Simulation summary

ordered Sc0.5In0.5N (R-3m, no. 166); PET-OMat-S (machine-learned potential); incompressibility 176 GPa
diantimony tritelluride (C2/c, no. 15), pressure: 2 GPa; vdW-DF-cx; density of states within about 0.2 eV of the Fermi energy 0.378 states/eV per atom
MgCaO2 (R-3m), +2% biaxial strain in the (11-20) plane; HSE06@PBE; calculated E_g 5.95 eV
lithium tantalum oxide Li7TaO6 (R3, no. 146), ε = +1.5% along [1-100], all other strain components zero; DFT (PBE); m_h* (harmonic average over directions) 1.171 m_e
MoRh (R-3m), +1% biaxial strain in the (0001) plane; DFT (PBE); density of states within about 0.2 eV of the Fermi energy 0.956 states/eV per atom; Fermi velocity averaged over the Fermi surface 5.717 10⁵ m/s; ΔE vs. the undeformed cell 4.807 meV atom⁻¹; ⟨σ_∥⟩ (tension positive) 5.350 GPa
scandium indium gallium oxide ScIn2GaO6 (R3, no. 146), under uniaxial strain of -2% in the [1-100] direction; DFT-LDA; CBM effective mass 0.29 m_e
GaAl7 (Cmmm), -3% uniaxial strain along [010]; MACE-MPA-0 (machine-learned potential); mean atomic volume 16.5 Å³ per atom
rhenium molybdenum oxide ReMoO6 (P4mm, no. 99); PET-MAD-S 1.6 (machine-learned potential); mean atomic volume 13.5 Å³ per atom
VCoP2S6 (C2, no. 5); rVV10; magnetic moment per atom 0.00 μB/atom
Co-Fe compound CoFe (Cmmm, no. 65); PET-OMat-S (machine-learned potential); relative energy vs. the Imma polymorph 22.48 meV atom⁻¹
Ni-Ru compound NiRu (P4/mmm, no. 123); DFT (PBEsol); lattice constant a 2.559 angstrom; c-axis lattice parameter 3.640 angstrom; ρ_calc 11.13 g/cm³; ⟨d_NN⟩ 2.559 angstrom
copper scandium aluminum oxide Cu2ScAlO4 (C2/m, no. 12); DFT-LDA; mean atomic volume 11.0 Å³ per atom
ruthenium cobalt silicide RuCo3Si8 (C2/m, no. 12), pressure: 20 GPa; DFT (PBE); longest Ru bond length in the first coordination shell 2.399 angstrom; dilatation ΔV/V -8.761 %
zirconium platinum silicide ZrPtSi (Pnma, no. 62), shear strain of +3.6% between the [001] and [010] directions; MACE-MPA-0 (machine-learned potential) (remark: without LO-TO splitting); highest Γ-point phonon frequency 346 cm⁻¹
InGa3O6 (Cm), -1.6% biaxial strain in the (100) plane; GFN1-xTB (tight binding); mean atomic volume 12.3 Å³ per atom
hafnium tantalum molybdenum carbide HfTaMoC3 (P-3m1, no. 164), under uniaxial strain of -1.5% in the [11-20] direction; PET-MAD-S 1.6 (machine-learned potential); mean atomic volume 11.2 Å³ per atom